First-principles data

* tetragonal URh2Si2 (No. 139), +1.2% (110) biaxial strain: HSE06 density of states within about 0.4 eV of the Fermi level 0.298 states/eV per atom, largest spin moment on one atom 2.177 μB; vs measured: unstrained URh2Si2 (ThCr2Si2 type, I4/mmm): ordered moment 2 μB (for U)
* CaLa5S8 (I-4): HSE06 density of states within about 0.4 eV of the Fermi level 0.385 states/eV per atom, shear modulus (Hill average) 34.31 GPa, Young's modulus (Hill average) 88.79 GPa, elastic constant C11 129.2 GPa, elastic constant C12 28.63 GPa, elastic constant C13 50.94 GPa
* triclinic Co3RuNi4Si4 (No. 2): PBEsol (remark: doubtful: the cells may be in different spin or electronic states, so their differences needn't come from the stated change) density of states within about 0.4 eV of the Fermi level 0.780 states/eV per atom
* tetragonal Fe5GaIn2 (No. 123): PBEsol density of states within about 0.4 eV of the Fermi level 0.945 states/eV per atom, spin polarisation near the Fermi level -48.35 %, largest spin moment on one atom 2.688 μB